{"formula": "CrMn2Co", "sg": "Fm-3m", "xc": "r²SCAN", "remark": "doubtful: the run may have ended in a false, metastable or unconverged electronic or spin state", "cell parameter a [Å]": 5.950, "ρ_calc [g cm⁻³]": 6.964, "⟨dNN⟩ [Å]": 2.576}
{"formula": "ZrMo₄STe₉", "sg": "#8", "xc": "r2SCAN+rVV10", "cell parameter a [Å]": 23.30, "unit cell dimension b [Å]": 3.558, "cell length c [Å]": 9.488, "ρ_calc [g cm⁻³]": 7.052, "⟨dNN⟩ [Å]": 2.683, "cell angle beta (conventional cell) [deg]": 97.67}
{"formula": "Sn₂PbSe₃", "sg": "#71", "case": "biaxially strained by +1.5% in the (001) plane", "xc": "r²SCAN", "cell parameter a [Å]": 4.354, "unit cell dimension b [Å]": 6.164, "cell length c [Å]": 12.75, "ρ_calc [g cm⁻³]": 6.617, "⟨dNN⟩ [Å]": 3.023, "d_min(Se–first shell) [Å]": 3.005}
{"formula": "Rb4In4Po3Te", "sg": "Cm", "xc": "r²SCAN", "cell parameter a [Å]": 9.240, "unit cell dimension b [Å]": 11.07, "cell length c [Å]": 10.03, "ρ_calc [g cm⁻³]": 5.176, "⟨dNN⟩ [Å]": 3.239, "cell angle beta (conventional cell) [deg]": 103.4}
{"formula": "W₄S₆TeSe", "sg": "#6", "xc": "r2SCAN+D3(BJ)", "cell parameter a [Å]": 5.584, "unit cell dimension b [Å]": 3.228, "cell length c [Å]": 12.90, "ρ_calc [g cm⁻³]": 8.182, "⟨dNN⟩ [Å]": 2.444, "cell angle beta (conventional cell) [deg]": 98.27}
{"formula": "C₁₀H₆Cl₂N₂S₂", "sg": "#2", "xc": "HSE06+D3", "cell parameter a [Å]": 6.339, "unit cell dimension b [Å]": 7.546, "cell length c [Å]": 12.47, "ρ_calc [g cm⁻³]": 1.678, "⟨dNN⟩ [Å]": 1.298, "d_min(N–first shell) [Å]": 1.292}
{"formula": "C₁₀H₆Br₂N₂O₄", "sg": "#2", "xc": "HSE06+D3", "cell parameter a [Å]": 5.158, "unit cell dimension b [Å]": 5.867, "cell length c [Å]": 10.52, "ρ_calc [g cm⁻³]": 2.054, "⟨dNN⟩ [Å]": 1.223, "d_min(O–first shell) [Å]": 1.018}
{"formula": "Ni₆PdFe₅", "sg": "#65", "case": "-1.5% [100] uniaxial strain", "xc": "GGA-PBEsol", "cell parameter a [Å]": 3.479, "unit cell dimension b [Å]": 10.73, "cell length c [Å]": 7.135, "ρ_calc [g cm⁻³]": 9.201, "⟨dNN⟩ [Å]": 2.463, "d_min(Ni–first shell) [Å]": 2.437}